Task: estimate the DFT-PBEsol result for migration of the C interstitial in C54 TiSi₂ (path: the lowest for long-range travel along one line) (remark: a rival form or path lies close; it may have changed its form; not checked against measurements).
Answer: E_m at -2% biaxial (001) in-plane strain 1.686 eV

Q: What does DFT-r2SCAN give for migration of the Y_La–V_La pair in hexagonal La₂O₃ (space group P-3m1) (path: the lowest for long-range travel within one plane, charge -3) (remark: a rival form or path lies close; an unconfirmed saddle; it may have changed its form; not checked against measurements)?
A: The E_m at -2% biaxial (001) in-plane strain is 1.489 eV.

Q: What does DFT-r2SCAN give for migration of the Ti interstitial in GaN (path: the lowest for long-range travel within one plane, charge +2) (remark: a change of spin could lower the barrier; the supercell may bias an open shell's anisotropy; a doubtful electronic state; it may have changed its form; not checked against measurements)?
A: The E_m at -2% biaxial (001) in-plane strain is 2.071 eV.

Task: estimate the DFT-r2SCAN result for migration of the Ti interstitial in polar orthorhombic HfO₂ (space group Pca2₁) (path: the lowest for long-range travel along one line, charge +4) (remark: it may have changed its form; not checked against measurements).
Answer: E_m at -2% biaxial (001) in-plane strain 2.408 eV

Task: estimate the DFT-r2SCAN result for migration of the Zr interstitial in alpha-quartz SiO₂ (path: the lowest for long-range travel along one line, charge +2) (remark: a rival form or path lies close; the supercell may bias an open shell's anisotropy; it may have changed its form; not checked against measurements).
Answer: E_m at -2% biaxial (001) in-plane strain 0.592 eV

Q: What does DFT-r2SCAN give for Si migration by the vacancy mechanism in θ-Al2O3 (space group C2/m) (path: the lowest for long-range travel along one line, on Al's site, paired with a vacancy of Al, charge -2) (remark: a rival form or path lies close; it may have changed its form; not checked against measurements)?
A: The E_m at -2% biaxial (001) in-plane strain is 3.436 eV.

Task: estimate the DFT-r2SCAN result for migration of the Ar interstitial in monoclinic ZrO₂ (path: the lowest for long-range travel within one plane, charge 0) (remark: a rival form or path lies close; it may have changed its form; not checked against measurements).
Answer: E_m at -2% biaxial (001) in-plane strain 2.656 eV